Computed values

1. pristine Co(0001), ordered monolayer of the carboxylic acid C11H5F17O2 (R-COOH → RCOO* + ½ H2, R = 1H,1H,2H,2H-perfluorodecyl), 3.17 molecules/nm², 1 per cell: rev-vdW-DF2 (remark: this kind of calculation missed its lab check; such tilts were far too large) angle between the chain axis and the surface normal 40 degrees
2. amorphous Ga-Zn oxide (Ga:Zn = 1:1), Zn atom (bonded to 5 O; 3.14 Å from the defect) at interstitial H (charge +1; as a hydroxyl; nearest metals Ga at 2.3 Å, Zn at 2.4 Å, Zn at 2.5 Å, Ga at 2.7 Å and Ga at 2.8 Å): LAK on r²SCAN geometries (remark: such values missed their lab check; a learned potential made the glass) electric quadrupole interaction constant C_Q(⁶⁷Zn) 19.4 MHz
3. gallium(III) antimonide, antimony monovacancy (V_Sb), charge state +1, free-carrier scattering neglected, defect concentration 1 × 10²⁰ cm⁻³, T = 300 K, RTA: r²SCAN + T-matrix and Boltzmann transport (remark: this method missed its lab check on dopants that give free carriers; the defect's scattering is probably a little low; a lower structure may have been missed; this charge state may not be the stable one) vibrational frequency below which modes carry 50% of the phonon heat flux 0.79 THz, phonon mean free path ℓ at which the normalised accumulated κ is 50% 250 nm
4. 4H-carborundum, defect pair of a C vacancy and Ge replacing Si, energetically preferred configuration in each charge state: HSE (remark: not checked against measurements) lowest principal value of the elastic dipole tensor for q = +2, E_F = E_VBM (positive = expansive) -1.1 eV, middle eigenvalue of the elastic dipole tensor, charge state +2, E_F at the valence band maximum (positive for lattice expansion) 3.0 eV, maximum eigenvalue of the elastic dipole tensor P_ij for q = +2 and E_F = E_VBM (positive = expansive) 6.2 eV
5. pristine rutile TiO2(110), etch step *TiF + HF(g) → *TiF-F + H (on 1 O) (HF splitting its H-F bond; once the site has reacted with 1 HF), lateral cell area of 1.15 nm²: rev-vdW-DF2//r²SCAN+rVV10 (remark: not checked against measurements; a higher saddle may lie on the way; sensitive to the slab's thickness) activation energy from the adsorbed state 0.80 eV, TS energy relative to separated reactants 0.02 eV, energy barrier for the back reaction 0.35 eV
6. deposition of molybdenum on Mo(321) by thermal ALD cycles of MoO2(CH3COCHCOCH3)2/H2O, doses: 10 Pa for 2 s then 100 Pa for 10 s, with 5 s purges, acac: acetylacetonate: a mean-field microkinetic model on rev-vdW-DF2 (worse than guessing on published processes) (remark: this model missed its lab check; every site acts as a step edge in the model; the precursor already loosens a ligand as it lands; the model has no sink for the precursor's carbon, so any that stays limits growth; saturation is unsure, as dense layers rebuild the surface; no growth of Mo, with solid MoO2 favoured; that may be false, as this functional puts deposition too far uphill) net Mo GPC at 300 °C 0.00 atoms/nm², net Mo GPC at 400 °C 0.00 atoms/nm²
7. reaction Sc(acac)3* + H* → Sc(acac)2* + Hacac* on Sc/Si-terminated ScSi(010) (axes c < a < b), Hacac: acetylacetone (enol), acac: acetylacetonate: r²SCAN+rVV10//rev-vdW-DF2 (remark: this method puts whole depositions too far uphill) reaction energy for separately adsorbed reactants and products -0.08 eV
8. tantalum(III) nitride (#187), interstitial Ga: RPBE on r²SCAN geometries (remark: not checked against measurements; it pushes an atom of N off its site) dissolution energy of Ga, referenced to bulk Ga 9.98 eV
9. initially pristine α-Al2O3(1-102) after substitution of 2 Br for each of 4.1 O atoms per nm², lateral cell area of 1.22 nm²: r²SCAN+rVV10 (remark: a rebuilt layer, which a real surface needn't reach) q_Br from Bader charge analysis, averaged over added Br with 2 Al in the first coordination shell -0.80 e, average Br–Al bond length of added Br bonded to 2 Al 2.517 angstrom
10. non-crystalline Ga-Zn oxide of metal composition Ga:Zn = 5:1, O atom (neighbours Ga at 1.82 Å (which has 5 O), Zn at 1.89 Å (4 O), Zn at 1.99 Å (3 O); 2.48 Å from the defect) at an O vacancy (charge 0; the missing O was bonded to 2 Ga and 2 Zn; nearest metals Zn at 1.6 Å, Ga at 1.6 Å, Zn at 2.2 Å, Ga at 2.3 Å and Ga at 3.2 Å), 1 eV broadening, energies calibrated against the measured ZnO peak: r²SCAN with half a core hole (remark: not checked against measurements; a learned potential made the glass) O K-edge XANES peak height (absolute cross section, peak 1 of 3) 1.36 Mb, σ_peak (O K-edge, 2nd of 3 peaks) 0.67 Mb, photoabsorption cross-section σ at the 3rd of 3 O K-edge peaks 0.48 Mb
11. calcium difluoride (#225), interstitial Ni, lowest-energy structure on the migration pathway: GGA-PBEsol (remark: a rival form or path lies close; not checked against measurements) relaxation volume (charge state +2, electron reservoir at the VBM) 19.3 Å^3, defect relaxation volume in charge state +2 at E_F = E_CBM 40.9 Å^3
12. otherwise bare AlN(10-10), reaction Al(CH3)3(g) + NH2* → NH(Al(CH3)2)* + CH4(g) (exchange with a surface group; the two bonds swap partners) at a surface Al atom, adjacent N-H group, surface supercell of 1.23 nm²: RPBE//r²SCAN+rVV10 (remark: not checked against measurements) E_ads before reaction (negative = bound) -1.15 eV, energy of reaction between isolated reactants and isolated products -1.75 eV, energy of reaction from isolated reactants to adsorbed products, before any product desorbs -1.61 eV, desorption energy E_des (gaseous product) -0.14 eV
13. Ruddlesden-Popper Sr5Sn4O13, stress-free, space group Cmc21: GGA-PBEsol (remark: not checked against measurements) ω_min of the optical phonons at Γ (44-atom cell, nonanalytic term excluded) 55 cm-1, highest Γ-point optical phonon frequency (44-atom cell, without LO-TO splitting) 713 cm-1
14. m-HfO2(-111) fluorinated to 18.3 F per nm², reaction HfBr2* + F* + HBr(g) → HfBr3* + HF(g) at a top Hf atom (originally bonded to 6 F; already out on the surface, 6.3 Å from its lattice site), after surface restructuring, in a cell of 1.31 nm²: RPBE//r²SCAN+rVV10 (remark: not checked against measurements; the surface has many rebuilt forms, and lower ones may exist; the surface is metastable, as it has a lower form) reaction energy ΔE for taking up the ligand 0.38 eV
15. MgSe4Zn3 (#215), Ga replacing Mg, ordered compound, μ_i set to the pure elements: rev-vdW-DF2 with HSE06 band edges (remark: not checked against measurements) defect formation energy at mid-gap 1.23 eV, defect charge state q (E_F at midgap) 1 e
16. the aqueous cleavage of the B-N bond of B(NH2)2-NHB(NH2)2 (a cluster model of boron nitride) by OH⁻, 3 further explicit waters, etchant at 1 mol/L, associative path: LC-ωPBE-D3(BJ)/SMD//B3LYP-D4 (remark: this method missed its lab check) Gibbs free energy of association of the separated reactants into the reactant complex at 25 °C 36.1 kJ mol⁻¹, Gibbs free energy of the first transition state (B-O bond formation) relative to the separated reactants at 25 °C 104.3 kJ mol⁻¹, ΔG(INT1, adduct) at 25 °C relative to separated reactants 59.8 kJ mol⁻¹, Gibbs free energy of the second transition state (H transfer) relative to the separated reactants at 25 °C 72.1 kJ mol⁻¹, relative Gibbs energy of the adduct INT2 (25 °C, separated reactants as zero) 67.5 kJ mol⁻¹, free energy at 25 °C of the third activated complex (cleavage of the B-N bond) with the separated reactants taken as zero 80.4 kJ mol⁻¹
17. the reaction Ti(CH3)2Cp2* → Ti(CH3)2(Cp)* + (Cp)* on Si-terminated TiSi(210) (axes b < c < a): harmonic transition-state theory on RPBE//rev-vdW-DF2 (remark: DFT didn't follow the whole path; the saddle is mainly another motion than the bond's breaking; the reactant is unbound in this method, so this means little) log₁₀ of the forward rate constant k_f (s⁻¹) at 200 °C -2.8, log₁₀ of the forward rate constant k_f (s⁻¹) at 300 °C 0.0, log₁₀ of the forward rate constant k_f (s⁻¹) at 400 °C 1.9
18. tungsten(IV) selenide (#194), 2H phase, sheared along [1-100] on (0001), remaining stresses zero: optB88-vdW true shear stress τ at γ = 1.4% 0.16 GPa, true shear stress τ at γ = 3.5% 0.36 GPa, true shear stress τ at γ = 4.4% 0.42 GPa, true shear stress τ at γ = 5.2% 0.41 GPa, true shear stress τ at γ = 7% 0.36 GPa
19. initially bare Si(100), with buckled dimers (p(2×2)), then modified (added HCl: 6.8 per nm²), recoil ejection of Cl from the surface, kick along the outward normal to the Cl atom, which has 1 Cl-Si bond to the surface and is outermost, 1.18 nm² cell at 0 K: r²SCAN (remark: this method missed its lab check on differences between elements' cohesive energies) energy cost of removing a neutral chlorine atom with all atomic positions fixed 4.43 eV
20. Al/Rh-terminated RhAl(110) with one Al atom 4.3 Å below the surface replaced by Rh: RPBE on rescaled rev-vdW-DF2 geometries (remark: the same calculation in rev-vdW-DF2 missed its lab check on pure metals) substitutional formation energy E_form (Rh supplied by solid rhodium, Al removed to solid aluminum) 2.96 eV
21. cleavage of the Si-N bond in Si(NH2)3-NH2 (Si3N4 cluster model) by aqueous HF in the presence of H3PO4, microsolvated with 3 more H2O, 1 mol/L etchant, pre-formed etchant complex, another alternative beyond the first, associative: r²SCAN-D4/SMD//B3LYP-D4 (remark: this method missed its lab check; rough, as a constrained structure stands in for a saddle; ωB97M-V's Si-N barriers are far below those from measured etch rates) Gibbs energy of activation at 25 °C taken as the largest increase from the reactants or any preceding minimum 48.6 kJ mol⁻¹
22. gallium mononitride, defect pair of Zn replacing Ga and Fe replacing Ga, charge 0, spin 2, about C1 symmetry, nucleus: Zn with 4 N at 1.99 to 2.13 Å, part of the defect, 3.19 Å from the atom with the most spin: HSE (remark: the isotropic part lacks core polarization) smallest-magnitude principal value of the ⁶⁷Zn hyperfine tensor 6.10 MHz, principal component of A(⁶⁷Zn) with the second-largest absolute value 7.22 MHz, principal component of A(⁶⁷Zn) with the largest absolute value 8.25 MHz
23. freestanding (110)-oriented rutile TiO2 (P42/mnm) film 6 cation layers thick, 2×1 cell, bare, 2 In on Ti sites and 1 O vacancy per 38 Å² cell, dopants in the outermost cation layer: r²SCAN+rVV10 (remark: not checked against measurements) mean change on doping in the bond vectors of cation layer 1, counted from the face near the dopants 0.97 angstrom, mean change on doping in the bond vectors of cation layer 2, counted from the face near the dopants 0.11 angstrom, mean change on doping in the bond vectors of cation layer 3, counted from the face near the dopants 0.03 angstrom, mean change on doping in the bond vectors of cation layer 4, counted from the face near the dopants 0.01 angstrom, mean change on doping in the bond vectors of cation layer 5, counted from the face near the dopants 0.01 angstrom, mean change on doping in the bond vectors of cation layer 6, counted from the face near the dopants 0.00 angstrom
24. stack of two identically oriented MoSi2N4 monolayers in the AbBcBbA BcCaCcB arrangement, with +2% biaxial strain applied, stacking notation starts at the bottom, capitals mark anions: HSE06 on r²SCAN+rVV10 geometries (remark: not checked against measurements) calculated E_g 1.74 eV